Simulation summary

SrMg<sub>2</sub>Au<sub>2</sub> in P4/mmm, no. 123 was studied in DFT (r2SCAN), where its principal EFG component V<sub>zz</sub> at the Au site equals -16.5 ×10²¹ V/m², its Au quadrupolar asymmetry parameter η<sub>Q</sub> equals 0.00, its unsigned quadrupole coupling constant (QCC) of Au equals 218 MHz and its highest nuclear quadrupole resonance frequency of gold equals 109 MHz.

KLaHgSe<sub>3</sub> in Cmcm, no. 63 was studied in r2SCAN+rVV10, where its principal EFG component V<sub>zz</sub> at the Hg site equals -18.9 ×10²¹ V/m², its Hg quadrupolar asymmetry parameter η<sub>Q</sub> equals 0.33, its unsigned quadrupole coupling constant (QCC) of Hg equals 177 MHz and its highest nuclear quadrupole resonance frequency of mercury equals 90.2 MHz.

Within DFT (r2SCAN), La<sub>3</sub>Au<sub>2</sub>Zn<sub>2</sub>Si<sub>4</sub> in Immm, no. 71 is found to have a principal EFG component V<sub>zz</sub> at the Au site of 31.4 ×10²¹ V/m², an Au quadrupolar asymmetry parameter η<sub>Q</sub> of 0.20, an unsigned quadrupole coupling constant (QCC) of Au of 415 MHz and a highest nuclear quadrupole resonance frequency of gold of 209 MHz.

BaSrLa2Ir in P4/mmm was studied in DFT (r2SCAN), where its principal EFG component V<sub>zz</sub> at the Ba site equals 0.17 ×10²¹ V/m², its unsigned quadrupole coupling constant (QCC) of Ba equals 0.958 MHz and its highest nuclear quadrupole resonance frequency of barium equals 0.479 MHz.

Within DFT (r2SCAN), SrTiIrO<sub>6</sub> in P312, no. 149 is found to have a principal EFG component V<sub>zz</sub> at the Ir site of 1.99 ×10²¹ V/m², an Ir quadrupolar asymmetry parameter η<sub>Q</sub> of 0.43, an unsigned quadrupole coupling constant (QCC) of Ir of 39.2 MHz and a highest nuclear quadrupole resonance frequency of iridium of 20.2 MHz.

Within r2SCAN+rVV10, Ba<sub>2</sub>PtAuAs<sub>2</sub> in P-6m2, no. 187 is found to have a principal EFG component V<sub>zz</sub> at the Au site of 42.8 ×10²¹ V/m² and an Au quadrupolar asymmetry parameter η<sub>Q</sub> of 0.00.

LaMg<sub>2</sub>PtGa in I4mm, no. 107 was studied in DFT (r2SCAN), where its principal EFG component V<sub>zz</sub> at the Pt site equals -23.3 ×10²¹ V/m² and its Pt quadrupolar asymmetry parameter η<sub>Q</sub> equals 0.00.

Within DFT (r2SCAN), BaRhZn in P4/nmm, no. 129 is found to have a principal EFG component V<sub>zz</sub> at the Ba site of -1.24 ×10²¹ V/m², an unsigned quadrupole coupling constant (QCC) of Ba of 7.07 MHz, a highest nuclear quadrupole resonance frequency of barium of 3.53 MHz and a principal EFG component V<sub>zz</sub> at the Rh site of 7.50 ×10²¹ V/m².

Within r2SCAN+rVV10, KHg2SeBr8 in P-1 is found to have a principal EFG component V<sub>zz</sub> at the Hg site of -50.7 ×10²¹ V/m² and a Hg quadrupolar asymmetry parameter η<sub>Q</sub> of 0.07.

Within DFT (r2SCAN), LaY2Ni in Pnma is found to have a principal EFG component V<sub>zz</sub> at the Ni site of 9.07 ×10²¹ V/m², a Ni quadrupolar asymmetry parameter η<sub>Q</sub> of 0.51, an unsigned quadrupole coupling constant (QCC) of Ni of 35.5 MHz and a highest nuclear quadrupole resonance frequency of nickel of 18.5 MHz.

La<sub>3</sub>IrSe<sub>2</sub> in Fddd, no. 70 was studied in r2SCAN+rVV10, where its principal EFG component V<sub>zz</sub> at the Ir site equals -44.9 ×10²¹ V/m², its Ir quadrupolar asymmetry parameter η<sub>Q</sub> equals 0.36, its unsigned quadrupole coupling constant (QCC) of Ir equals 886 MHz and its highest nuclear quadrupole resonance frequency of iridium equals 452 MHz.

Within r2SCAN+rVV10, Na<sub>2</sub>HgPtI<sub>6</sub> in P1, no. 1 is found to have a principal EFG component V<sub>zz</sub> at the Hg site of -44.7 ×10²¹ V/m², a Hg quadrupolar asymmetry parameter η<sub>Q</sub> of 0.15, an unsigned quadrupole coupling constant (QCC) of Hg of 418 MHz and a highest nuclear quadrupole resonance frequency of mercury of 210 MHz.

Within r2SCAN+rVV10, CdHg2GeF6 in C2/m is found to have a principal EFG component V<sub>zz</sub> at the Hg site of 3.97 ×10²¹ V/m², a Hg quadrupolar asymmetry parameter η<sub>Q</sub> of 0.29, an unsigned quadrupole coupling constant (QCC) of Hg of 37.2 MHz and a highest nuclear quadrupole resonance frequency of mercury of 18.8 MHz.

Sc<sub>5</sub>IrPt<sub>2</sub> in Pbam, no. 55 was studied in DFT (r2SCAN), where its principal EFG component V<sub>zz</sub> at the Ir site equals -40.2 ×10²¹ V/m², its Ir quadrupolar asymmetry parameter η<sub>Q</sub> equals 0.41, its unsigned quadrupole coupling constant (QCC) of Ir equals 792 MHz, its highest nuclear quadrupole resonance frequency of iridium equals 407 MHz, its principal EFG component V<sub>zz</sub> at the Pt site equals -26.7 ×10²¹ V/m² and its Pt quadrupolar asymmetry parameter η<sub>Q</sub> equals 0.95.

Within DFT (r2SCAN), HfIr<sub>6</sub>Ga<sub>5</sub> in Immm, no. 71 is found to have a principal EFG component V<sub>zz</sub> at the Hf site of -5.55 ×10²¹ V/m², an unsigned quadrupole coupling constant (QCC) of Hf of 452 MHz and a highest nuclear quadrupole resonance frequency of hafnium of 94.6 MHz.

Sc<sub>2</sub>PtAl in Pmm2, no. 25 was studied in DFT (r2SCAN), where its principal EFG component V<sub>zz</sub> at the Pt site equals 19.4 ×10²¹ V/m² and its Pt quadrupolar asymmetry parameter η<sub>Q</sub> equals 0.48.